First-principles data

Formula	Space group	System	Functional	Lattice parameter a [angstrom]	Unit-cell edge length b [angstrom]	Lattice constant c [angstrom]	Average nearest-neighbor distance at the 6-coordinate dopant site [angstrom]	Volumetric strain based on volume per atom [%]
orthorhombic TiNbN2	Pmm2	substitutional carbon impurity at the nitrogen site (C_N) (next to 4 Nb and 2 Ti), 25% C	PBE	2.792	2.963	5.124	2.216	1.956